First-principles data

transition-state theory on r2SCAN+rVV10 gives the reaction Cl* + MoF6 → F* + MoF5Cl on (1̄11) facet of monoclinic HfO₂ bearing 2.3 terminal and 6.9 bridging chlorine atoms per square nanometer (1.31 nm² cell, gas at 10 Pa) (remark: this method missed its lab check on sticking probabilities; includes the strain of a crowded layer; the saddle covers only part of the step) a lg(r_net / s⁻¹) per site, competing pathways excluded, T = 150 °C of -7.1, a lg(r_net / s⁻¹) per site, competing pathways excluded, T = 250 °C of -6.0, a lg(r_net / s⁻¹) per site, competing pathways excluded, T = 350 °C of -5.1 and a lg(r_net / s⁻¹) per site, competing pathways excluded, T = 450 °C of -4.5.
transition-state theory on r2SCAN+rVV10 predicts that the reaction MoCl5 → MoCl4* + Cl* at a full inhibitor layer of benzoic acid (bound by PhCOOH → C7H5O2* + ½ H2; 2.0 per nm²) on bare (110) face of tungsten (1.48 nm² cell, gas at 10 Pa) (remark: not checked against measurements; the inhibitors move aside, over an unknown barrier; the product can fall back, so it assumes a further step that takes 1 s; with estimated vibrations) has a lg(r_net / s⁻¹) per site, competing pathways excluded, T = 250 °C of -2.8, a lg(r_net / s⁻¹) per site, competing pathways excluded, T = 400 °C of -2.6 and a lg(r_net / s⁻¹) per site, competing pathways excluded, T = 550 °C of -4.5.
transition-state theory on r2SCAN+rVV10 gives the reaction MoCl5 → MoCl4* + Cl* at a full inhibitor layer of aniline (bound by aniline → C6H6N* + ½ H2; 4.0 per nm²) on 0.25 ML O(hcp)/Ru(0001) in the (2×2) phase (1.76 nm² cell, gas at 10 Pa) (remark: not checked against measurements; each molecule is taken to wait as the bound ion; from a constrained structure, not a true saddle; the adsorbed precursor is ionized, so this holds only at about one per cell; the product can fall back, so it assumes a further step that takes 1 s; the top may be a constrained point on the way into the layer; with estimated vibrations) a lg(r_net / s⁻¹) per site, competing pathways excluded, T = 250 °C of -3.7, a lg(r_net / s⁻¹) per site, competing pathways excluded, T = 400 °C of -4.5 and a lg(r_net / s⁻¹) per site, competing pathways excluded, T = 550 °C of -6.2.
transition-state theory on r2SCAN+rVV10 predicts that the reaction Y(MeCp)3 → C18H20Y* + H* (by C-H scission, on the surface's metal atoms; Y(MeCp)3 = tris(methylcyclopentadienyl)yttrium) at a full inhibitor layer of aniline (bound by aniline → C6H6N* + ½ H2; 4.5 per nm²) on clean TiN(100) (1.78 nm² cell, gas at 10 Pa) (remark: not checked against measurements; a higher saddle may lie on the way; a product has no bond to the surface, and might desorb; assumes that the H is carried off; from a constrained structure, not a true saddle; other bonds change too; with estimated vibrations) has a lg(r_net / s⁻¹) per site, competing pathways excluded, T = 150 °C of -32.0, a lg(r_net / s⁻¹) per site, competing pathways excluded, T = 250 °C of -26.1 and a lg(r_net / s⁻¹) per site, competing pathways excluded, T = 350 °C of -22.0.
transition-state theory on ωB97M-V//r2SCAN+rVV10 gives the reaction Mo(CO)2(NO)* + H2 → MoH(CO)2(NO)* + H* (with that H on an atom that held the fragment) on amorphous SiO2 with 4.1 OH per nm², carrying the product of O-H* + Mo(MeCp)(CO)2(NO) → O-Mo(CO)2(NO)* + MeCpH (1.45 nm² cell, gas at 10 Pa) (remark: not checked against measurements; one patch of a glass that a learned potential made; the product can fall back, so it assumes a further step that takes 1 s; the slab has a lower form; with estimated vibrations) a lg(r_net / s⁻¹) per site, competing pathways excluded, T = 150 °C of -15.9, a lg(r_net / s⁻¹) per site, competing pathways excluded, T = 250 °C of -14.9, a lg(r_net / s⁻¹) per site, competing pathways excluded, T = 350 °C of -14.3 and a lg(r_net / s⁻¹) per site, competing pathways excluded, T = 450 °C of -13.8.
transition-state theory on optB88-vdW//r2SCAN+rVV10 gives the reaction Ru(chd)(CO)3 → Ru(chd)(CO)2* + CO* (Ru(chd)(CO)3 = tricarbonyl(1,3-cyclohexadiene)ruthenium) at a full inhibitor layer of acetic acid (bound by AcOH → C2H3O2* + ½ H2; 6.7 per nm²), less one molecule per cell, on bare (111) face of copper (1.48 nm² cell, gas at 10 Pa) (remark: not checked against measurements; an unconfirmed saddle; the product can fall back, so it assumes a further step that takes 1 s; with estimated vibrations) a lg(r_net / s⁻¹) per site, competing pathways excluded, T = 150 °C of -17.1, a lg(r_net / s⁻¹) per site, competing pathways excluded, T = 250 °C of -16.6 and a lg(r_net / s⁻¹) per site, competing pathways excluded, T = 350 °C of -16.2.
transition-state theory on r2SCAN+rVV10 predicts that the reaction O-H* + WCl5 → O-WCl4* + HCl at a full inhibitor layer of acetylacetone (enol) (bound by Hacac + OH* → C5H7O2* + H2O; 3.6 per nm²), less one molecule per cell, on a-Al₂O₃ (7.2 OH/nm²) (1.11 nm² cell, gas at 10 Pa) (remark: not checked against measurements; a product has no bond to the surface, and might desorb; a surface atom is drawn up, over an unknown barrier; from a constrained structure, not a true saddle; one patch of a glass that a learned potential made; the slab has a lower form; the top may be a constrained point on the way into the layer; with estimated vibrations) has a lg(r_net / s⁻¹) per site, competing pathways excluded, T = 250 °C of 4.0, a lg(r_net / s⁻¹) per site, competing pathways excluded, T = 400 °C of 3.6 and a lg(r_net / s⁻¹) per site, competing pathways excluded, T = 550 °C of 2.9.
transition-state theory on rev-vdW-DF2//r2SCAN+rVV10 gives the reaction Hf(NMe2)4 → C8H23HfN4* + H* (by C-H scission; Hf(NMe2)4 = tetrakis(dimethylamido)hafnium) on bare (111) face of rhodium (0.99 nm² cell, gas at 10 Pa) (remark: this method missed its lab check on sticking probabilities; assumes that the H is carried off; crowded by its periodic images; its electronic state is in doubt; r2SCAN+rVV10's magnetism here may be an artefact) a lg(r_net / s⁻¹) per site, competing pathways excluded, T = 150 °C of 4.1, a lg(r_net / s⁻¹) per site, competing pathways excluded, T = 250 °C of 4.1, a lg(r_net / s⁻¹) per site, competing pathways excluded, T = 350 °C of 4.0 and a lg(r_net / s⁻¹) per site, competing pathways excluded, T = 450 °C of 4.0.
transition-state theory on optB88-vdW//r2SCAN+rVV10 predicts that the reaction Ru(cymene)(chd·H)* + H2 → Ru(chd·H)(H2)* + cymene (with the co-reactant's H-H bond parted) on amorphous Si3N4 with 4.3 NH2 and 4.3 NH per nm², carrying the product of N-H* + Ru(cymene)(chd) → N-Ru(cymene)(chd·H)* (1.16 nm² cell, gas at 10 Pa) (remark: not checked against measurements; a lower path may exist; crowded by its periodic images; its edge-sharing tetrahedra may be unusually reactive; one patch of a glass that a learned potential made; the reference surface relaxed to a lower form; the saddle covers only part of the step; the slab has a lower form; the surface rearranged as it relaxed; with estimated vibrations) has a lg(r_net / s⁻¹) per site, competing pathways excluded, T = 150 °C of -7.1, a lg(r_net / s⁻¹) per site, competing pathways excluded, T = 250 °C of -5.3, a lg(r_net / s⁻¹) per site, competing pathways excluded, T = 350 °C of -4.0 and a lg(r_net / s⁻¹) per site, competing pathways excluded, T = 450 °C of -3.1.
transition-state theory on rev-vdW-DF2//r2SCAN+rVV10 gives the reaction MoOF3* + H2 → MoHF3(OH)* on wurtzite CoO(0001) with 5.7 bridging OH per nm² (a model of cobalt's native oxide), carrying the product of MoOF4 → MoOF3* + F* (1.40 nm² cell, gas at 10 Pa) (remark: not checked against measurements; the precursor's own reaction is doubtful; the product can fall back, so it assumes a further step that takes 1 s; this method nearly closes the oxide's gap; with estimated vibrations) a lg(r_net / s⁻¹) per site, competing pathways excluded, T = 150 °C of -21.6, a lg(r_net / s⁻¹) per site, competing pathways excluded, T = 250 °C of -19.5, a lg(r_net / s⁻¹) per site, competing pathways excluded, T = 350 °C of -18.1 and a lg(r_net / s⁻¹) per site, competing pathways excluded, T = 450 °C of -17.1.